HSE gives CdZnS2 in Pmc21 a calculated band gap of 2.6 eV.

TASK gives MgZn4Se4S in C2 a calculated band gap of 3.2 eV.

rVV10 gives the (010) facet of Nb5Cr in Cmmm (20.0-Å-thick slab) a calculated band gap of 0.0 eV.

HSE gives a thin film exposing the (0001) face of Ba2NiF6 (ca. 9 Å thick, in the ordered crystal's own setting, outermost Ba sites occupied by Sr) a calculated band gap of 6.2 eV.

AM05 predicts that D022 TaAl3 in I4/mmm has a calculated band gap of 0.0 eV. In experiments on it, the band gap is 0 eV (metallic, no gap).

GGA-PBEsol predicts that Zr2V2MoIr in Cmcm has a calculated band gap of 0.0 eV.

HSE gives KMnSbI6 in P312 a calculated band gap of 3.1 eV.

HSE predicts that the (101) facet of GdFe2B2 in I4/mmm (6.7-Å-thick slab) has a calculated band gap of 0.0 eV.

HSE predicts that CaBiTeSeBr in C2/m has a calculated band gap of 2.2 eV.

HSE predicts that the (110) facet of Mg3La4Ge in P4/mmm (13.9-Å-thick slab) has a calculated band gap of 0.0 eV.

AM05 gives the (100) facet of NbSiSb in P4/nmm (5.4-Å-thick slab) a calculated band gap of 0.0 eV.

HSE predicts that the (11-20) facet of Hf3ZrBi2As2 in P3m1 (5.9-Å-thick slab) has a calculated band gap of 0.0 eV.